Computed values

## TaSi2 (P6222), Pd migration by the vacancy mechanism, on Si's site, paired with a vacancy of Si
RPBE on r²SCAN geometries results
remark: the same calculation in r2SCAN missed its lab check
activation energy of diffusion at a fixed vacancy concentration: 0.74 eV

## titanium monosilicide (#62), In diffusion by exchange with a vacancy, on Si's site, paired with a vacancy of Si, axes b < c < a
RPBE on r²SCAN geometries results
remark: the same calculation in r2SCAN missed its lab check
activation energy of diffusion at a fixed vacancy concentration: 2.78 eV

## zirconium diboride (#191), Pt diffusion by exchange with a vacancy, on Zr's site, paired with a vacancy of Zr
RPBE on r²SCAN geometries results
remark: the same calculation in r2SCAN missed its lab check; may not be converged with the cell's size; an upper bound
activation energy of diffusion at a fixed vacancy concentration: 3.92 eV

## hafnium monocarbide (#225), Au diffusion by exchange with a vacancy, on Hf's site, paired with a vacancy of Hf
RPBE on r²SCAN geometries results
remark: the same calculation in r2SCAN missed its lab check; an upper bound; a lower path may be missing
activation energy of diffusion at a fixed vacancy concentration: 1.49 eV